Computed values

With LAK on r²SCAN geometries, we obtain for an O atom (bonded to 1 In, 1 Ga and 2 Zn; 2.87 Å from the defect) at an O vacancy (charge 0; the missing O was bonded to 1 Ga and 3 Zn; nearest metals Zn at 1.7 Å, Ga at 1.8 Å, Zn at 2.2 Å, Zn at 3.3 Å and Zn at 3.5 Å) in low-density a-InGaZnO4 (ρ = 5.53 g/cm³) (remark: such values missed their lab check; a learned potential made the glass) a ¹⁷O C_Q of 2.07 MHz.